Within GGA-PBEsol, RbPbTlBr6 [P312] (-0.75% biaxial strain in the (11-20) plane) is found to have a mean clamped-ion dielectric constant of 3.730 and a n_avg (long-wavelength limit, mean over directions) of 1.931.

Within GGA-PBEsol, Mg1 Se4 Si1 Tl2 [I-42m] (+1% (001) biaxial strain) is found to have an atomic volume of 26.0 Å3/atom.

Within r2SCAN meta-GGA, B4AsP3 [P-43m] is found to have an atomic volume of 12.1 Å3/atom.

Mg5S3SeTe [Imm2] (at 2 GPa) was studied in r2SCAN meta-GGA, where its lattice parameter a equals 4.134 Å, its lattice parameter b equals 4.134 Å, its unit cell dimension c equals 28.61 Å, its crystallographic density Dx equals 2.881 g cm⁻³, its average distance from each atom to its closest neighbor equals 2.483 Å and its minimum distance from Te to its nearest neighbors equals 2.706 Å.

Within GGA-PBEsol, scandium niobate (ScNbO4) [C2/m] is found to have a K0 of 164 GPa.

Within r2SCAN meta-GGA, Ba3La4O9 [R32] is found to have an atomic volume of 19.8 Å3/atom.

Ba3 O4 Pt1 [I4/mmm] was studied in MACE-MPA-0 (machine-learned potential) (remark: without LO-TO splitting), where its highest Γ-point phonon frequency equals 520 1/cm.

Within GGA-PBEsol, Ga1 H4 Rb1 [F-43m] (+1% (111) biaxial strain, out-of-plane dimension fixed) (remark: without LO-TO splitting) is found to have a highest Γ-point phonon frequency of 1790 1/cm.

Within HSE06 hybrid DFT, MoPtAl2 [P4/mmm] (-3% biaxial strain in the (001) plane, other dimensions held) (remark: without LO-TO splitting) is found to have a highest Γ-point phonon frequency of 386 1/cm.

Within DFT-LDA, Pd2 Sc3 Si1 Zn3 [P-62m] is found to have an enthalpy of formation of -0.67 eV/atom.

Mg2GaBiO6 [R3] was studied in r2SCAN meta-GGA, where its static εr equals 13.1.

Within SevenNet-0+D3(BJ) (machine-learned potential), As2 F2 Hf1 O6 [P-3m1] is found to have a lowest optical phonon frequency at Γ (imaginary shown as negative) of -53.05 1/cm.